Compound	Space group	System	Theory	Remark	Result
La3ZrSb5	P63/mcm, hexagonal	crystal structure from r2SCAN	DFT-PBEsol	without dispersion, so weakly bound layers or chains may lie too far apart	ballistic-limit conductance per cross-sectional area, current crossing the (0001) plane 0.307 ×10¹⁵ S/m²; ballistic-limit conductance per cross-sectional area, current crossing the (10-10) plane 0.139 ×10¹⁵ S/m²; ballistic-limit conductance per cross-sectional area, current crossing the (11-20) plane 0.141 ×10¹⁵ S/m²; ballistic-limit conductance per cross-sectional area, current crossing the (10-11) plane 0.271 ×10¹⁵ S/m²
HfNi2Si2	I4/mmm, tetragonal	-	TASK	not checked against measurements	ballistic-limit conductance per cross-sectional area, current crossing the (001) plane 0.914 ×10¹⁵ S/m²; ballistic-limit conductance per cross-sectional area, current crossing the (100) plane 0.682 ×10¹⁵ S/m²; ballistic-limit conductance per cross-sectional area, current crossing the (110) plane 0.650 ×10¹⁵ S/m²; ballistic-limit conductance per cross-sectional area, current crossing the (101) plane 0.732 ×10¹⁵ S/m²; ballistic-limit conductance per cross-sectional area, current crossing the (111) plane 0.664 ×10¹⁵ S/m²; direction-averaged specific Sharvin conductance 0.765 ×10¹⁵ S/m²
BaIr2P2	I4/mmm, tetragonal	crystal structure from r2SCAN	DFT-PBEsol	-	ballistic-limit conductance per cross-sectional area, current crossing the (001) plane 0.502 ×10¹⁵ S/m²; ballistic-limit conductance per cross-sectional area, current crossing the (100) plane 0.512 ×10¹⁵ S/m²; ballistic-limit conductance per cross-sectional area, current crossing the (110) plane 0.500 ×10¹⁵ S/m²; ballistic-limit conductance per cross-sectional area, current crossing the (101) plane 0.516 ×10¹⁵ S/m²; ballistic-limit conductance per cross-sectional area, current crossing the (111) plane 0.505 ×10¹⁵ S/m²
C16 Zr2Ni	I4/mcm, tetragonal	crystal structure from r2SCAN	hybrid DFT (HSE06)	-	ballistic-limit conductance per cross-sectional area, current crossing the (001) plane 0.408 ×10¹⁵ S/m²; ballistic-limit conductance per cross-sectional area, current crossing the (100) plane 0.482 ×10¹⁵ S/m²; ballistic-limit conductance per cross-sectional area, current crossing the (110) plane 0.480 ×10¹⁵ S/m²; ballistic-limit conductance per cross-sectional area, current crossing the (101) plane 0.452 ×10¹⁵ S/m²; ballistic-limit conductance per cross-sectional area, current crossing the (111) plane 0.471 ×10¹⁵ S/m²